Computed values

[DFT-PBEsol] Ta-Ru-Al compound TaRu3Al2 in No. 123, (1 1 0) surface plane, 6.5 Å film: surface energy = 2.7 J m-2
[DFT-r2SCAN] V-Co-Ga compound VCo2Ga3 in No. 123, (1 1 0) surface plane, 5.9 Å film (remark: doubtful): surface energy = 1.5 J m-2
[DFT-r2SCAN] thorium iron germanide ThFe2Ge2 in No. 139, (1 0 1) surface plane, 7.5 Å film (remark: doubtful: the cells may differ in a second way, such as a distortion that only some of them made, so their differences needn't come from the stated change): surface energy = 1.9 J m-2
[HISS] KAuI4 (potassium tetraiodoaurate(III)) in No. 14, (0 0 1) surface plane, 13.5 Å film (remark: doubtful: it includes the strain energy of another functional's geometry): surface energy = 0.1 J m-2
[DFT (LDA)] V-Mo compound VMo2 in No. 63, (1 1 0) surface plane, 12.0 Å film (remark: doubtful: it includes the strain energy of another functional's geometry): surface energy = 3.7 J m-2
[EAM (force field)] Fe-Co compound Fe2Co in No. 69, (0 0 1) surface plane, 17.8 Å film: surface energy = 1.5 J m-2
[r²SCAN+rVV10] La-Rh-Co compound La6RhCo2 in No. 162, (11-20) surface plane, 3.5 Å film: surface energy = 1.0 J m-2
[DFT-PBEsol] hafnium palladium germanide Hf2PdGe2 in No. 127, (1 0 0) surface plane, 13.1 Å film: surface energy = 2.0 J m-2
[HISS] indium gallium telluride In4GaTe5 in No. 71, (0 1 0) surface plane, 12.3 Å film (remark: doubtful: it includes the strain energy of another functional's geometry): surface energy = 0.2 J m-2
[vdW-DF2] copper indium aluminum selenide Cu2InAlSe4 in No. 121, (1 0 0) surface plane, 11.3 Å film (remark: doubtful: it includes the strain energy of another functional's geometry): surface energy = 0.5 J m-2
[DFT-PBEsol] YZn2Ga2 in P4/nmm, (100) surface, 8.1 Å film: surface energy = 1.3 J m-2
[DFT-r2SCAN] CaAl2Si2-type Mg2BaAs2 in No. 164, (11-20) surface plane, 6.7 Å film: surface energy = 0.8 J m-2